{"compound": "bare Rh(111) slab", "system": "surface Rh atom (bonded to 9 Rh, and to Si of the adsorbate; 0.1 Å above the adsorbate-free surface's top heavy atom) beside reacted SiMe2Cl2 (split into C2H6ClSi (on Rh) and Cl (on Rh)), coverage 1.01 per nm²", "method": "r2SCAN on r2SCAN+rVV10 geometries", "remark": "other products may be lower", "ground-state Bader charge of Rh [e]": -0.52, "q_Bader(Rh) with the core hole (hole charge included) [e]": -0.56}